When Sr5Cu2O8 (I4/mmm, #139) is calculated with strained cells' stresses (r2SCAN+U), the longitudinal elastic constant c_l (input to AMSET) is 170 GPa.